DFT results

LDA run on CrRh₃ (space group Pm3̄m) finished: net magnetization = 0.30 μB/atom
PET-OMat-S (machine-learned potential) run on ScHfP₂ (110) surface (space group I4₁/amd), 3.7 Å film finished: surface energy = 1.40 J m⁻²
r2SCAN run on SrCuAs (space group P6̄m2) finished: calculated energy band gap = 0.00 eV
vdW-DF-cx run on Zn₆S₂TeSe₃ (space group P1) finished: effective mass of electrons = 0.12 m_e
PBEsol run on BiGaO₃ (001) surface (space group P2₁/c), 11.3 Å film finished: surface energy = 0.45 J m⁻²
LDA run on KNaAl₂Si₂ (space group P4mm), neutral Na vacancy, 48-atom cell, from the pure elements (remark: doubtful: it includes the strain energy of another functional's geometry) finished: formation energy = 0.87 eV
MS1 run on LaAg₂SnGe (space group I4mm), Ga on the Ge site, 1 in 5 (remark: doubtful: it includes the strain energy of another functional's geometry) finished: substitutional energy = -0.09 eV
PET-OMAD-S (machine-learned potential) run on Ca₂Mg₂₅Sc₁₈Ru₉ (space group Cm), close pair finished: defect–defect interaction energy (negative if attractive) = 0.303 eV
PBEsol run on YZr₅N₆ (010) surface (space group C2/m), 9.7 Å film finished: work function φ = 2.85 eV
r2SCAN run on PtCuAl₆ (space group Pmmm), Au on the Pt site, 16.7% Au finished: c = 7.687 Å, doped-site bond distance d_avg, averaged over the 12 nearest neighbours = 2.731 Å, per-atom volume change ΔV/V0 = 0.560 %
rVV10 run on GeAs₂ (space group Pbam), 2D sheet, 1 layer finished: ionization potential (IP) = 5.18 eV
HSE06 run on K₃Ba₆Bi₂SbO₃ (space group C2/m) finished: E_f = -1.57 eV atom⁻¹